According to WC, a (110)-oriented surface of Cs2KNiF6 (Fm-3m, #225) (9.4 Å thick) (remark: doubtful: it includes the strain energy of another functional's geometry) has a γ_surf of 0.3 J/m^2.
According to r2SCAN+rVV10, the (101) surface of YMn2Ga4 (I4/mmm) (4.0 Å film) has a γ_surf of 1.2 J/m^2.
According to r2SCAN+SOC, a (010)-oriented surface of La3NPBi (P21/m, #11) (4.3 Å thick) (remark: doubtful: it includes the strain energy of another functional's geometry) has a γ_surf of 0.8 J/m^2.
At the HSE06 level, a (110)-oriented surface of Ti5MoZn4 (P4/mmm, #123) (4.5 Å thick) (remark: doubtful: it includes the strain energy of another functional's geometry) shows a γ_surf of 1.9 J/m^2.
According to LDA, the (10-10) surface of Mo2Zn (P-3m1) (15.3 Å film) (remark: doubtful: it includes the strain energy of another functional's geometry) has a γ_surf of 3.4 J/m^2.
At the HSE06 level, a (100)-oriented surface of Pd3Au2AgSn6 (C2/m, #12) (19.8 Å thick) (remark: doubtful: it includes the strain energy of another functional's geometry) shows a γ_surf of 0.9 J/m^2.
At the PBEsol level, the (100) surface of SrCd2Ge2 (I4/mmm) (6.7 Å film) shows a γ_surf of 0.8 J/m^2.
At the r2SCAN+rVV10 level, the (100) surface of ZrTiCu (P4/nmm) (7.6 Å film) shows a γ_surf of 2.3 J/m^2.
According to PET-OMat-S (machine-learned potential), a (100)-oriented surface of perovskite CaSnO3 (8.5 Å thick) has a γ_surf of 1.2 J/m^2.
According to r²SCAN, a (11-20)-oriented surface of Ag2Al7 (P-31m, #162) (7.6 Å thick) has a γ_surf of 1.0 J/m^2.
According to vdW-DF-C09, a (10-11)-oriented surface of Cu3Si2 (R-3m, #166) (9.3 Å thick) (remark: doubtful: it includes the strain energy of another functional's geometry) has a γ_surf of 1.7 J/m^2.
At the PET-OMat-S (machine-learned potential) level, a (11-20)-oriented surface of La2PTe (R3m, #160) (8.5 Å thick) shows a γ_surf of 0.8 J/m^2.